CeNaP2S6 (P-1, No. 2) by r2SCAN -> electron density-of-states effective mass 19 m_0, effective density of states in the conduction band at room temperature 2.1e+21 cm⁻³, separation between the lowest conduction band and the next one of the same spin 0.00 eV, separation between the spin-up and spin-down conduction band minima 0.73 eV, hole density-of-states effective mass 16 m_0, valence band effective density of states Nv at room temperature 1.6e+21 cm⁻³
NaSbTeO6 (P-31c, No. 163) by r2SCAN -> electron density-of-states effective mass 0.47 m_0, effective density of states in the conduction band at room temperature 8e+18 cm⁻³, energy of the next conduction band above the lowest one 0.62 eV, hole effective mass 5.5 m_0, hole density-of-states effective mass 8.1 m_0, valence band effective density of states Nv at room temperature 5.8e+20 cm⁻³
Sr2YNi2AlO7 (Ima2) by r2SCAN+U -> electron density-of-states effective mass 1.3 m_0, effective density of states in the conduction band at room temperature 3.6e+19 cm⁻³, separation between the lowest conduction band and the next one of the same spin 0.00 eV, hole effective mass 1.1 m_0, hole density-of-states effective mass 3.4 m_0, valence band effective density of states Nv at room temperature 1.6e+20 cm⁻³
Na3(HSO4)(SO4) (P21/c) by r2SCAN -> electron density-of-states effective mass 0.57 m_0, effective density of states in the conduction band at room temperature 1.1e+19 cm⁻³, energy of the next conduction band above the lowest one 1.34 eV, hole effective mass 23 m_0, hole density-of-states effective mass 15 m_0, valence band effective density of states Nv at room temperature 1.5e+21 cm⁻³
AuNa2K3P2 (P63/mmc, No. 194) by r2SCAN+rVV10 -> electron density-of-states effective mass 0.31 m_0, effective density of states in the conduction band at room temperature 4.4e+18 cm⁻³, energy of the next conduction band above the lowest one 0.49 eV, hole effective mass 2.5 m_0, hole density-of-states effective mass 3.9 m_0, valence band effective density of states Nv at room temperature 1.9e+20 cm⁻³
CrAlLi4O6 (C2, No. 5) by r2SCAN+U -> electron density-of-states effective mass 7.6 m_0, effective density of states in the conduction band at room temperature 5.3e+20 cm⁻³, separation between the lowest conduction band and the next one of the same spin 0.05 eV, separation between the spin-up and spin-down conduction band minima 1.00 eV, hole effective mass 3.2 m_0, hole density-of-states effective mass 3.0 m_0
Zn3Cs2O4 (Ibam, No. 72) by r2SCAN -> electron density-of-states effective mass 0.37 m_0, effective density of states in the conduction band at room temperature 5.7e+18 cm⁻³, energy of the next conduction band above the lowest one 1.73 eV, hole effective mass 3.2 m_0, hole density-of-states effective mass 5.1 m_0, valence band effective density of states Nv at room temperature 2.9e+20 cm⁻³
ZrSc2K2Se6 (C2/m, No. 12) by r2SCAN+rVV10 -> electron density-of-states effective mass 2.1 m_0, effective density of states in the conduction band at room temperature 7.5e+19 cm⁻³, energy of the next conduction band above the lowest one 0.23 eV, hole effective mass 0.54 m_0, hole density-of-states effective mass 1.5 m_0, valence band effective density of states Nv at room temperature 4.5e+19 cm⁻³
Pd2ZnNa2O6 (C2/m, No. 12) by r2SCAN -> electron density-of-states effective mass 3.2 m_0, effective density of states in the conduction band at room temperature 1.5e+20 cm⁻³, energy of the next conduction band above the lowest one 0.36 eV, hole effective mass 4.1 m_0, hole density-of-states effective mass 7.4 m_0, valence band effective density of states Nv at room temperature 5.1e+20 cm⁻³
C10H10Na2O8S2 (P21/c, No. 14) by r2SCAN+rVV10 -> electron density-of-states effective mass 9.7 m_0, effective density of states in the conduction band at room temperature 7.6e+20 cm⁻³, energy of the next conduction band above the lowest one 0.00 eV, hole effective mass 4.8 m_0, hole density-of-states effective mass 11 m_0, valence band effective density of states Nv at room temperature 9.1e+20 cm⁻³
PbZn2Cs4Ge (Amm2, No. 38) by r2SCAN -> electron density-of-states effective mass 0.32 m_0, effective density of states in the conduction band at room temperature 4.6e+18 cm⁻³, energy of the next conduction band above the lowest one 0.29 eV, hole effective mass 1.2 m_0, hole density-of-states effective mass 1.2 m_0, valence band effective density of states Nv at room temperature 3.4e+19 cm⁻³
RhRb2Cs2O4 (C2/m, No. 12) by r2SCAN -> electron density-of-states effective mass 6.9 m_0, effective density of states in the conduction band at room temperature 4.5e+20 cm⁻³, separation between the lowest conduction band and the next one of the same spin 0.00 eV, hole effective mass 20 m_0, hole density-of-states effective mass 12 m_0, valence band effective density of states Nv at room temperature 1e+21 cm⁻³
Gd2GeO5 (P21/c, No. 14) by r2SCAN -> electron density-of-states effective mass 0.56 m_0, effective density of states in the conduction band at room temperature 1.1e+19 cm⁻³, separation between the lowest conduction band and the next one of the same spin 0.18 eV, hole effective mass 2.8 m_0, hole density-of-states effective mass 3.6 m_0, valence band effective density of states Nv at room temperature 1.7e+20 cm⁻³
Ca4CmO(BO3)3 (Cm, No. 8) by r2SCAN -> electron density-of-states effective mass 1.7 m_0, effective density of states in the conduction band at room temperature 5.7e+19 cm⁻³, separation between the lowest conduction band and the next one of the same spin 0.05 eV, hole effective mass 25 m_0, hole density-of-states effective mass 15 m_0, valence band effective density of states Nv at room temperature 1.4e+21 cm⁻³
RuU3Na4N8 (R-3m, No. 166) by r2SCAN -> electron density-of-states effective mass 2.1 m_0, effective density of states in the conduction band at room temperature 7.7e+19 cm⁻³, energy of the next conduction band above the lowest one 0.27 eV, hole effective mass 1.4 m_0, hole density-of-states effective mass 1.2 m_0, valence band effective density of states Nv at room temperature 3.5e+19 cm⁻³
PuNpSc2O8 (Cmmm, No. 65) by r2SCAN -> electron density-of-states effective mass 7.9 m_0, effective density of states in the conduction band at room temperature 5.5e+20 cm⁻³, separation between the lowest conduction band and the next one of the same spin 0.08 eV, separation between the spin-up and spin-down conduction band minima 0.33 eV, hole effective mass 5.2 m_0, hole density-of-states effective mass 7.0 m_0